## Ta4Nb3Zn (P4/mmm, No. 123)
r2SCAN results
electrons per atom (filled shells, Ta 5d): 4.1
band centre from the Fermi level (filled shells, Ta 5d): -1.74 eV
electrons per atom (filled shells, Nb 4d): 4.3
band centre from the Fermi level (filled shells, Nb 4d): -1.75 eV
electrons per atom (filled shells, Zn 3d): 9.9
band centre from the Fermi level (filled shells, Zn 3d): -7.24 eV